Relaxed structures from a DFT study of Zn on Al's site near the interface of amorphous Al2O3 on amorphous InGa3Zn2O8

They can include metastable forms and reference structures, such as a clean host or a free molecule. Learned potentials proposed many of the starting structures, and made any amorphous part.

A periodic cell (Al51Ga30In10O158Zn21, charge +1), relaxed in r2SCAN:
270
Lattice="11 0 0 0 11 0 0 0 25.3497" pbc="T T T"
O 5.381 6.786 0.096
O 8.097 9.657 0.071
Ga 8.351 3.816 0.212
O 0.313 9.914 0.271
In 2.396 3.798 0.431
Zn 3.617 0.667 0.688
Zn 7.724 0.451 0.793
Ga 9.624 9.129 0.921
Ga 5.349 4.958 0.954
Ga 3.163 7.173 1.058
O 5.756 3.114 1.222
O 8.898 5.363 1.192
O 3.524 5.348 1.282
In 10.885 6.151 1.252
O 1.382 7.715 1.26
O 8.907 2.737 1.635
O 2.972 2.259 1.7
O 0.346 0.965 1.773
Zn 10.848 2.828 1.751
O 3.276 10.12 1.752
Zn 1.429 9.763 1.91
O 6.3 0.34 2.157
O 9.022 10.541 2.223
O 0.686 4.436 2.349
O 9.778 7.798 2.333
O 7.04 8.05 2.599
Ga 6.021 2.046 2.661
O 5.912 5.545 2.675
Zn 8.192 6.456 2.676
O 3.905 7.755 2.679
Ga 10.318 0.362 3.229
Zn 8.589 3.763 3.218
Ga 5.564 7.298 3.343
In 7.3 9.968 3.413
Ga 2.813 2.002 3.482
Ga 3.854 9.882 3.452
O 0.399 9.805 3.627
O 4.635 2.544 3.87
O 7.275 2.474 3.94
Zn 4.748 4.591 3.89
O 0.902 6.701 3.869
Ga 10.671 8.059 3.95
Ga 1.236 4.795 4.08
O 2.887 0.342 4.182
O 10.023 1.82 4.344
O 8.576 5.329 4.25
Zn 2.737 7.133 4.283
O 5.445 9.669 4.34
O 1.758 2.959 4.589
O 3.087 5.24 4.668
O 8.599 10.656 4.936
O 2.998 8.881 4.991
Ga 8.286 1.518 5.201
O 5.257 7.196 5.16
Zn 1.632 10.304 5.159
Ga 5.458 2.469 5.581
O 5.865 4.28 5.586
O 9.97 7.99 5.617
O 0.48 4.696 5.82
Zn 10.652 2.915 5.908
Ga 4.655 8.823 5.973
O 6.616 1.146 6.091
In 7.768 5.02 6.199
Zn 4.759 5.851 6.407
O 8.702 2.881 6.49
In 2.4 3.865 6.548
Zn 10.722 6.338 6.591
O 4.02 2.451 6.745
In 9.092 9.566 6.697
O 0.555 10.279 6.695
O 4.517 10.437 6.954
O 7.047 9.156 7.186
O 1.32 7.059 7.447
Ga 6.289 10.817 7.379
O 0.926 2.465 7.453
O 9.164 5.735 7.475
O 6.282 5.999 7.643
O 3.6 5.099 7.743
Zn 1.465 0.593 7.771
O 4.207 8.034 7.755
Ga 0.837 8.741 7.795
O 8.829 0.254 8.07
Ga 4.416 1.925 8.456
In 8.018 2.226 8.477
O 10.092 8.854 8.476
Ga 3.841 9.787 8.642
O 6.103 1.175 8.688
Zn 2.863 6.71 8.701
In 6.165 7.818 8.776
O 3.126 0.728 8.877
O 2.022 9.511 8.918
Ga 5.439 4.832 8.954
O 7.113 4.002 9.107
Ga 0.358 2.746 9.234
Zn 8.762 5.136 9.25
O 9.632 3.222 9.524
O 5.471 9.712 9.595
O 0.244 0.87 9.697
O 4.486 3.302 9.661
O 1.614 3.971 9.806
Ga 9.578 10.932 9.776
Ga 9.491 7.915 9.936
O 4.846 6.308 9.957
O 7.77 7.316 9.975
Zn 1.907 0.049 10.373
O 10.06 6.235 10.356
Zn 6.277 0.24 10.557
O 8.192 0.999 10.552
O 2.101 6.951 10.605
Ga 3.072 3.363 10.826
O 9.799 9.485 10.991
In 0.753 5.425 11.161
O 2.999 9.822 11.329
O 2.437 1.77 11.515
In 9.123 2.586 11.657
Zn 7.851 6.309 11.74
Ga 4.446 6.373 11.764
Ga 2.201 8.306 11.89
O 5.31 1.041 12.044
O 10.988 3.53 11.977
O 3.526 4.689 12.041
O 8.229 4.466 12.152
O 6.089 6.906 12.408
Zn 3.675 0.183 12.529
O 10.29 1.089 12.821
Ga 1.07 1.576 12.802
Ga 9.864 9.117 12.848
O 3.499 7.477 12.965
O 8.516 7.843 12.956
O 0.643 8.34 12.996
O 0.624 5.654 13.279
Ga 6.181 1.881 13.391
O 1.965 0.088 13.497
Ga 6.757 8.251 13.531
O 8.027 2.124 13.617
O 5.989 3.694 13.658
Al 0.069 4.061 13.697
Zn 4.108 4.149 13.768
Al 7.831 4.096 13.836
O 6.587 10.048 13.761
O 1.303 2.86 14.07
Al 0.717 7.067 14.275
O 9.732 10.033 14.438
Ga 9.459 0.95 14.585
O 9.558 4.031 14.602
O 7.518 5.613 14.796
Al 3.759 7.507 14.798
O 4.227 5.718 15.016
O 5.529 1.374 15.102
O 5.787 7.629 15.081
O 3.384 9.31 15.072
Al 2.021 10.487 15.127
O 2.113 6.803 15.262
O 10.358 7.291 15.341
Al 6.502 10.862 15.295
O 3.317 3.441 15.502
Al 5.899 5.802 15.623
Al 8.796 6.505 15.736
Al 1.49 2.52 15.843
O 8.093 0.382 15.908
O 10.571 1.905 15.895
Al 2.577 5.144 15.888
O 2.332 0.96 16.038
Al 9.98 9.008 15.951
O 0.714 9.667 16.039
O 0.886 4.291 16.113
O 8.294 8.23 16.079
Al 4.827 2.711 16.156
Al 9.893 3.581 16.397
O 5.865 4.136 16.476
O 5.774 9.834 16.502
Al 6.617 8.236 16.72
Al 4.108 9.383 16.702
O 9.056 5.193 16.941
O 8.171 2.883 16.952
O 4.136 7.678 17.024
O 6.747 6.393 17.175
Al 7.384 4.426 17.364
Al 8.073 1.223 17.473
O 2.727 5.331 17.631
O 4.396 1.962 17.655
O 2.983 10.206 17.662
O 1.639 2.538 17.805
Al 1.218 9.63 17.767
Al 2.771 1.034 17.913
O 10.273 9.122 18.107
O 10.396 3.462 18.225
Al 1.286 4.349 18.249
Al 2.979 7.003 18.167
O 1.501 7.966 18.229
O 6.633 0.656 18.333
O 6.938 8.58 18.442
O 9.447 0.805 18.511
O 0.999 0.201 18.601
Al 0.02 1.803 18.568
O 0.226 5.737 18.608
Al 9.563 5.065 18.946
Al 7.347 6.875 18.91
Al 10.853 7.448 18.944
O 7.594 4.791 19.09
O 9.09 6.88 19.075
Al 5.219 1.607 19.207
Al 6.484 10.11 19.353
Al 9.528 10.227 19.37
O 3.491 0.963 19.671
O 3.558 6.842 19.811
O 4.883 9.365 19.767
O 2.015 4.245 20.052
O 6.075 6.488 20.097
O 5.986 2.986 20.157
O 0.579 1.885 20.274
O 8.022 10.023 20.271
Al 1.101 0.132 20.483
Al 6.268 4.757 20.529
O 5.81 0.522 20.618
O 2.252 9.725 20.633
O 9.855 4.716 20.675
O 0.281 7.519 20.669
Al 5.012 7.836 20.714
Al 3.902 10.531 20.685
Al 3.021 5.516 20.823
O 10.542 10.321 20.776
Al 1.413 3.047 21.232
Al 6.63 1.875 21.482
Al 0.124 5.84 21.5
O 4.481 4.768 21.553
Al 1.822 8.13 21.55
O 6.314 8.474 21.838
O 1.861 6.235 21.927
O 8.314 2.36 21.977
O 3.699 8.065 21.998
Al 7.669 9.523 21.951
Al 8.968 4.216 22.147
O 7.266 4.919 22.066
O 1.126 0.384 22.28
O 2.788 2.482 22.279
O 0.486 3.955 22.389
O 4.014 10.942 22.489
Al 10.722 10.176 22.589
Al 4.201 3.45 22.71
O 9.204 9.05 22.712
O 9.918 6.031 22.775
O 7.175 0.093 22.863
O 5.683 2.496 22.851
Al 2.582 0.843 23.049
O 0.906 8.82 23.049
Al 8.513 1.314 23.438
Al 9.359 7.472 23.543
Al 6.774 5.746 23.553
Al 4.238 8.103 23.628
Al 5.46 10.859 23.569
O 10.052 0.503 23.857
O 9.308 3.809 23.943
O 5.125 6.508 23.989
Al 0.065 4.018 24.058
O 7.76 7.041 24.087
O 5.309 9.288 24.31
O 4.119 3.618 24.479
O 2.159 0.628 24.711
Al 5.786 2.618 24.745
O 2.868 7.949 24.712
O 7.601 1.944 24.842
O 6.665 4.473 24.818
Al 1.071 8.381 24.795
O 5.125 0.959 24.889
O 0.949 5.192 25.015
O 10.341 7.696 25.01
O 0.513 2.636 25.113
Al 0.441 0.775 25.222
Zn 6.778 8.356 25.18

A periodic cell (Al51Ga30In10O158Zn21, charge +1), relaxed in r2SCAN:
270
Lattice="11 0 0 0 11 0 0 0 25.3497" pbc="T T T"
Zn 6.82 8.164 0.005
O 8.046 9.566 0.074
Ga 8.341 3.937 0.254
O 0.353 9.946 0.285
In 2.495 3.865 0.419
Zn 7.535 0.359 0.636
O 5.382 7.134 0.579
Zn 3.651 0.659 0.67
Ga 9.648 9.169 0.921
Ga 5.47 5.217 0.97
Ga 3.465 7.328 1.015
O 8.966 5.501 1.115
O 5.761 3.204 1.236
O 3.613 5.418 1.214
In 0.015 6.217 1.244
O 1.566 7.742 1.187
O 8.957 2.866 1.646
O 3.025 2.267 1.661
Zn 10.892 2.901 1.732
O 3.343 10.097 1.723
O 0.374 1.033 1.782
Zn 1.492 9.707 1.922
O 6.294 0.37 2.15
O 9.029 10.568 2.182
O 0.781 4.486 2.321
O 9.883 7.83 2.314
Ga 6.046 2.095 2.638
Zn 8.312 6.454 2.72
O 5.997 5.535 2.777
O 3.936 7.817 2.811
O 7.19 8.05 2.828
Ga 10.328 0.393 3.189
Zn 8.645 3.73 3.3
Ga 2.84 2.009 3.445
Ga 5.629 7.301 3.358
In 7.32 10.029 3.429
Ga 3.89 9.859 3.453
O 0.425 9.839 3.61
O 4.656 2.55 3.871
Zn 4.769 4.588 3.894
O 0.948 6.733 3.859
O 7.284 2.458 3.957
Ga 10.715 8.093 3.957
O 2.89 0.34 4.121
Ga 1.285 4.825 4.068
O 10.029 1.857 4.315
O 8.676 5.315 4.288
Zn 2.775 7.162 4.331
O 5.469 9.769 4.386
O 1.788 2.972 4.558
O 3.123 5.251 4.692
O 8.642 10.681 4.946
O 3.007 8.916 5.058
Zn 1.651 10.344 5.15
Ga 8.32 1.529 5.223
O 5.293 7.241 5.191
Ga 5.492 2.469 5.574
O 5.896 4.281 5.609
O 10.023 8.008 5.626
O 0.525 4.711 5.809
Zn 10.692 2.934 5.879
Ga 4.684 8.861 5.983
O 6.665 1.18 6.149
In 7.792 5.035 6.21
Zn 4.792 5.875 6.402
O 8.749 2.899 6.496
In 2.442 3.87 6.526
Zn 10.749 6.338 6.586
O 4.045 2.441 6.738
In 9.111 9.569 6.695
O 0.578 10.299 6.695
O 4.553 10.459 6.995
O 7.076 9.163 7.214
O 0.95 2.473 7.438
Ga 6.329 10.827 7.404
O 9.189 5.758 7.486
O 1.338 7.061 7.463
O 3.638 5.1 7.741
O 6.308 6.008 7.655
Zn 1.504 0.608 7.754
O 4.228 8.048 7.776
Ga 0.863 8.753 7.778
O 8.828 0.259 8.071
Ga 4.432 1.917 8.45
In 8.019 2.233 8.462
O 10.116 8.868 8.476
O 6.114 1.173 8.722
Zn 2.89 6.718 8.694
Ga 3.862 9.786 8.662
In 6.177 7.822 8.786
O 3.13 0.739 8.893
Ga 5.437 4.831 8.938
O 2.04 9.508 8.924
O 7.117 4.002 9.11
Ga 0.358 2.742 9.211
Zn 8.77 5.134 9.246
O 9.635 3.22 9.521
O 5.475 9.7 9.641
O 0.241 0.875 9.701
O 4.491 3.297 9.659
O 1.612 3.96 9.807
Ga 9.581 10.929 9.771
Ga 9.51 7.905 9.915
O 4.847 6.302 9.955
O 7.786 7.317 9.982
Zn 1.894 0.037 10.361
O 10.073 6.229 10.363
Zn 6.282 0.236 10.576
O 8.197 0.987 10.564
O 2.122 6.937 10.622
Ga 3.075 3.348 10.815
O 9.803 9.475 10.985
In 0.765 5.411 11.16
O 2.978 9.824 11.346
O 2.434 1.767 11.529
In 9.112 2.583 11.644
Zn 7.84 6.305 11.73
Ga 4.42 6.369 11.751
Ga 2.19 8.303 11.896
O 10.984 3.511 11.982
O 3.507 4.679 12.038
O 5.296 1.041 12.055
O 8.231 4.465 12.161
O 6.07 6.891 12.404
Zn 3.646 0.2 12.527
O 10.267 1.09 12.828
Ga 1.045 1.582 12.79
Ga 9.846 9.102 12.83
O 3.483 7.468 12.972
O 8.498 7.832 12.964
O 0.628 8.328 13.003
O 0.611 5.633 13.285
Ga 6.166 1.879 13.397
O 1.931 0.092 13.502
Ga 6.731 8.241 13.516
O 8.011 2.119 13.628
O 5.98 3.692 13.66
Al 0.04 4.045 13.697
Zn 4.102 4.136 13.756
Al 7.814 4.091 13.837
O 6.572 10.038 13.758
O 1.261 2.84 14.091
Al 0.7 7.048 14.271
O 9.713 10.024 14.42
Ga 9.432 0.943 14.577
O 9.536 4.019 14.619
O 7.5 5.606 14.805
Al 3.736 7.493 14.795
O 4.206 5.702 15.011
O 5.515 1.371 15.111
O 5.764 7.621 15.075
O 3.337 9.294 15.073
Al 1.981 10.477 15.122
O 2.09 6.781 15.271
O 10.339 7.276 15.336
Al 6.48 10.854 15.289
O 3.302 3.413 15.491
Al 5.877 5.799 15.621
Al 8.776 6.495 15.741
O 8.072 0.367 15.91
O 10.534 1.88 15.927
Al 1.464 2.489 15.854
Al 2.559 5.106 15.859
Al 9.957 8.997 15.909
O 2.32 0.934 16.053
O 0.862 4.264 16.13
O 8.282 8.224 16.092
O 0.677 9.662 16.059
Al 4.809 2.699 16.17
Al 9.852 3.559 16.405
O 5.838 4.134 16.479
O 5.739 9.824 16.485
Al 6.595 8.236 16.712
Al 4.074 9.378 16.689
O 8.132 2.867 17
O 9.014 5.179 16.954
O 4.103 7.671 17.013
O 6.7 6.404 17.183
Al 7.341 4.42 17.383
Al 8.047 1.192 17.482
O 2.704 5.285 17.601
O 4.403 1.957 17.682
O 2.971 10.187 17.692
O 1.618 2.513 17.807
Al 1.191 9.627 17.79
Al 2.778 1.022 17.929
Al 2.916 6.959 18.089
O 10.371 3.459 18.225
Al 1.229 4.333 18.199
O 1.487 7.959 18.239
O 10.279 9.118 18.174
O 6.621 0.594 18.342
O 6.902 8.587 18.437
O 9.402 0.772 18.549
O 0.203 5.755 18.547
O 0.972 0.202 18.611
Al 10.984 1.788 18.552
Al 9.551 5.097 18.921
Al 7.325 6.888 18.923
Al 10.832 7.45 18.949
O 7.521 4.869 19.097
O 9.069 6.897 19.055
Al 5.25 1.57 19.24
Al 6.485 10.091 19.401
Al 9.499 10.19 19.411
O 3.544 0.904 19.679
O 3.543 6.727 19.722
O 4.907 9.329 19.857
O 1.913 4.228 20.012
O 6.108 2.942 20.121
O 6.125 6.603 20.244
O 0.512 1.882 20.267
O 8.004 9.864 20.335
Al 1.016 0.143 20.487
Al 6.257 4.752 20.546
O 9.857 4.781 20.646
Al 4.779 7.718 20.575
O 2.139 9.719 20.573
O 5.933 0.496 20.659
O 0.243 7.507 20.686
Al 3.788 10.442 20.699
Al 2.989 5.417 20.767
O 10.463 10.357 20.847
Al 1.351 3.041 21.215
O 4.462 4.571 21.325
Al 6.806 1.875 21.435
Al 0.133 5.829 21.511
Al 1.765 8.147 21.551
O 8.433 2.468 21.925
O 1.892 6.23 21.881
O 3.638 8.194 21.877
Al 8.998 4.283 22.135
O 7.275 4.874 22.056
Al 7.853 9.756 22.096
O 2.742 2.502 22.237
O 1.111 0.408 22.272
O 6.288 8.877 22.259
O 3.96 0.014 22.426
O 0.445 3.967 22.374
Al 4.234 3.369 22.624
Al 10.754 10.223 22.672
O 7.363 0.315 22.835
O 5.667 2.28 22.794
O 9.922 5.986 22.817
O 9.283 9.076 22.82
Al 2.551 0.887 23.044
O 0.946 8.849 23.054
O 5.1 6.397 23.235
Al 5.528 0.223 23.27
Al 8.694 1.658 23.525
Al 6.67 5.799 23.468
Al 4.298 7.879 23.471
Al 9.38 7.45 23.605
O 5.639 9.26 23.553
O 10.1 0.597 23.921
O 9.331 3.659 23.952
O 7.748 7.038 24.026
Al 0.097 4.02 24.07
O 4.143 3.492 24.387
O 3.036 8.123 24.647
O 2.189 0.63 24.704
Al 5.768 2.64 24.825
O 6.656 4.585 24.832
Al 1.187 8.429 24.801
O 5.226 0.859 24.888
O 7.576 2.03 24.883
O 0.995 5.217 24.973
O 10.42 7.726 25.012
O 0.602 2.669 25.116
Al 0.49 0.815 25.275

A periodic cell (Al51Ga30In10O158Zn21, net moment 1 μB), relaxed in r2SCAN:
270
Lattice="11 0 0 0 11 0 0 0 25.3497" pbc="T T T"
O 8.023 9.536 0.095
Ga 8.312 3.918 0.268
O 0.334 9.921 0.283
In 2.477 3.852 0.431
Zn 7.547 0.336 0.637
Zn 3.627 0.672 0.688
O 5.387 7.1 0.724
Ga 9.62 9.137 0.916
Ga 5.455 5.178 0.975
Ga 3.43 7.278 1.029
O 8.952 5.466 1.137
O 5.761 3.175 1.211
In 10.984 6.199 1.246
O 1.523 7.722 1.218
O 3.591 5.379 1.281
O 8.938 2.836 1.646
O 2.99 2.262 1.687
Zn 10.879 2.883 1.722
O 3.317 10.105 1.736
O 0.357 1.015 1.769
Zn 1.475 9.669 1.912
O 6.294 0.355 2.151
O 9.014 10.54 2.196
O 0.735 4.473 2.346
O 9.864 7.805 2.321
Ga 6.037 2.081 2.622
Zn 8.291 6.436 2.728
O 5.998 5.481 2.799
O 3.888 7.817 2.827
O 7.191 8.019 2.935
Ga 10.321 0.373 3.174
Zn 8.633 3.717 3.292
Ga 5.593 7.262 3.296
In 7.299 10.011 3.439
Ga 2.822 1.995 3.465
Ga 3.863 9.849 3.461
O 0.411 9.822 3.611
O 4.647 2.532 3.871
Zn 4.739 4.569 3.894
O 0.938 6.721 3.904
O 7.267 2.445 3.962
Ga 10.701 8.077 3.958
O 2.87 0.331 4.145
Ga 1.261 4.815 4.082
O 10.026 1.83 4.311
O 8.691 5.29 4.295
Zn 2.771 7.148 4.364
O 5.439 9.799 4.404
O 1.765 2.955 4.579
O 3.103 5.224 4.71
O 8.617 10.669 4.962
O 2.977 8.912 5.084
Ga 8.319 1.518 5.217
O 5.236 7.236 5.159
Zn 1.619 10.332 5.15
Ga 5.498 2.463 5.564
O 5.897 4.274 5.618
O 10.024 8.004 5.637
O 0.521 4.696 5.833
Zn 10.711 2.905 5.865
Ga 4.667 8.858 5.974
O 6.671 1.187 6.168
In 7.801 5.017 6.207
Zn 4.804 5.874 6.392
O 8.763 2.886 6.492
In 2.448 3.864 6.531
Zn 10.748 6.332 6.584
O 4.052 2.436 6.739
In 9.118 9.569 6.701
O 0.559 10.294 6.706
O 4.554 10.451 7.006
O 7.085 9.162 7.231
O 0.96 2.456 7.445
Ga 6.328 10.821 7.4
O 9.187 5.755 7.488
O 1.337 7.051 7.476
O 3.654 5.097 7.743
O 6.314 6.014 7.65
Zn 1.516 0.591 7.758
O 4.228 8.045 7.785
Ga 0.861 8.744 7.781
O 8.845 0.257 8.083
Ga 4.443 1.912 8.45
In 8.026 2.224 8.454
O 10.119 8.861 8.488
O 6.121 1.16 8.73
Zn 2.899 6.713 8.694
Ga 3.867 9.78 8.672
In 6.182 7.82 8.786
O 3.14 0.738 8.9
Ga 5.438 4.83 8.925
O 2.038 9.52 8.915
O 7.12 3.996 9.087
Ga 0.364 2.736 9.21
Zn 8.772 5.128 9.245
O 9.64 3.216 9.521
O 0.247 0.875 9.719
O 4.5 3.293 9.659
O 5.476 9.689 9.657
O 1.619 3.957 9.807
Ga 9.589 10.927 9.783
Ga 9.513 7.904 9.927
O 4.859 6.296 9.96
O 7.79 7.316 9.988
Zn 1.904 0.041 10.367
O 10.073 6.225 10.368
Zn 6.293 0.228 10.577
O 8.205 0.983 10.574
O 2.124 6.939 10.618
Ga 3.085 3.348 10.815
O 9.81 9.473 10.997
In 0.77 5.41 11.158
O 2.989 9.819 11.339
O 2.448 1.765 11.527
In 9.129 2.58 11.647
Zn 7.854 6.303 11.733
Ga 4.44 6.367 11.757
Ga 2.205 8.298 11.898
O 10.993 3.518 11.985
O 3.52 4.679 12.038
O 5.309 1.034 12.056
O 8.231 4.459 12.149
O 6.088 6.893 12.408
Zn 3.664 0.188 12.528
O 10.286 1.084 12.827
Ga 1.064 1.574 12.794
Ga 9.862 9.105 12.847
O 3.503 7.471 12.973
O 8.517 7.83 12.968
O 0.643 8.331 13.002
O 0.627 5.643 13.281
Ga 6.182 1.875 13.396
O 1.952 0.085 13.502
Ga 6.752 8.239 13.525
O 8.026 2.12 13.622
O 5.989 3.688 13.655
Al 0.07 4.052 13.704
Zn 4.109 4.138 13.761
Al 7.829 4.088 13.83
O 6.592 10.038 13.761
O 1.298 2.846 14.074
Al 0.715 7.056 14.274
O 9.734 10.022 14.438
Ga 9.455 0.941 14.582
O 9.553 4.024 14.601
O 7.516 5.607 14.79
Al 3.757 7.501 14.807
O 4.223 5.707 15.011
O 5.53 1.366 15.108
O 5.784 7.62 15.077
O 3.377 9.308 15.07
Al 2.014 10.483 15.129
O 2.109 6.793 15.263
O 10.357 7.282 15.34
Al 6.501 10.851 15.295
O 3.318 3.427 15.497
Al 5.896 5.794 15.615
Al 8.793 6.497 15.729
Al 1.485 2.507 15.844
O 8.093 0.372 15.905
O 10.563 1.894 15.901
Al 2.574 5.127 15.872
Al 9.98 8.999 15.949
O 2.336 0.953 16.041
O 0.71 9.662 16.05
O 0.879 4.281 16.097
O 8.295 8.221 16.083
Al 4.824 2.699 16.162
Al 9.876 3.569 16.393
O 5.861 4.128 16.466
O 5.768 9.818 16.493
Al 6.617 8.225 16.719
Al 4.1 9.38 16.699
O 9.036 5.184 16.933
O 8.16 2.87 16.958
O 4.112 7.669 16.998
O 6.724 6.388 17.172
Al 7.37 4.415 17.364
Al 8.063 1.207 17.475
O 2.713 5.313 17.613
O 4.409 1.961 17.668
O 2.981 10.203 17.665
O 1.631 2.534 17.795
Al 1.216 9.633 17.782
Al 2.778 1.036 17.925
Al 2.954 6.987 18.133
O 10.274 9.121 18.124
O 10.389 3.464 18.213
Al 1.253 4.349 18.223
O 1.498 7.968 18.24
O 6.633 0.615 18.317
O 6.926 8.565 18.441
O 9.435 0.795 18.517
O 0.205 5.756 18.538
O 0.986 0.207 18.596
Al 0.008 1.799 18.554
Al 9.558 5.085 18.925
Al 7.333 6.857 18.919
Al 10.843 7.448 18.949
O 7.569 4.815 19.08
O 9.078 6.888 19.064
Al 5.244 1.588 19.229
Al 6.468 10.091 19.36
Al 9.519 10.219 19.382
O 3.494 0.952 19.666
O 4.865 9.323 19.748
O 3.565 6.788 19.762
O 1.929 4.254 20.018
O 6.104 2.898 20.16
O 6.098 6.511 20.159
O 0.546 1.888 20.262
O 8.013 9.973 20.281
Al 1.068 0.144 20.485
Al 6.251 4.7 20.542
O 5.803 0.458 20.595
O 9.876 4.757 20.649
O 2.204 9.742 20.589
O 0.269 7.502 20.679
Al 4.905 7.777 20.657
Al 3.877 10.503 20.679
Al 3.008 5.465 20.772
O 10.512 10.334 20.801
Al 1.388 3.046 21.215
O 4.454 4.59 21.321
Al 6.704 1.759 21.547
Al 0.143 5.828 21.524
Al 1.81 8.159 21.55
O 6.342 8.545 21.817
O 8.385 2.396 21.946
O 1.893 6.23 21.903
O 3.66 8.169 21.912
O 7.286 4.888 22.038
Al 7.729 9.652 22.015
Al 8.975 4.255 22.108
O 2.767 2.497 22.242
O 1.11 0.408 22.277
O 0.467 3.956 22.378
O 3.987 10.99 22.457
Al 10.724 10.209 22.631
Al 4.221 3.434 22.658
O 7.125 0.18 22.778
O 5.705 2.486 22.846
O 9.918 5.973 22.821
O 9.219 9.072 22.765
Al 2.569 0.876 23.04
O 0.919 8.842 23.044
O 5.053 6.308 23.354
Al 6.661 5.776 23.465
Al 4.288 7.835 23.512
Al 5.45 10.86 23.485
Al 8.768 1.744 23.566
Al 9.347 7.451 23.578
O 10.089 0.582 23.912
O 9.329 3.623 23.94
O 5.476 9.139 23.902
O 7.73 7.02 24.022
Al 0.097 4.013 24.064
O 4.092 3.505 24.427
O 2.184 0.619 24.703
O 2.959 7.989 24.652
Al 5.758 2.617 24.76
O 6.668 4.566 24.838
Al 1.152 8.39 24.791
O 5.19 0.866 24.901
O 7.581 1.982 24.875
O 0.973 5.201 24.992
O 10.388 7.708 24.998
O 0.579 2.651 25.113
Zn 6.699 8.195 25.236
Al 0.485 0.786 25.262
